Simulation summary

With r2SCAN, we obtain for monoclinic Zn<sub>2</sub>Ca<sub>2</sub>SeS<sub>3</sub> (space group C2, monoclinic) a volume of 23.1 Å³ per atom. With HSE06, we obtain for tetragonal Zr<sub>3</sub>Cu<sub>2</sub> intermetallic (space group I4/mmm, tetragonal) (at 4 GPa) a theoretical band gap of 0.00 eV.